First-principles data

| compound | system | functional | remark | Bader charge of the reacting O atom at the transition state [e] | Bader charge of the reacting H atom at the transition state [e] | Bader charge of the reacting Hf atom at the transition state [e] | Bader charge of the reacting Cl atom at the transition state [e] |
|---|---|---|---|---|---|---|---|
| amorphous HfO2 with 6.7 OH/nm² | reaction O-H* + HfCl4 → O-HfCl3* + HCl at a full inhibitor layer of butyl(dimethylamino)dimethylsilane (bound by SiMe2(nBu)(NMe2) + H* → SiC6H15* + C2H7N; 2.5 per nm²), less one molecule per cell,, simulation cell cross-section 1.19 nm² | r2SCAN+rVV10 | one patch of a glass that a learned potential made | -1.28 | 0.40 | 2.46 | -0.41 |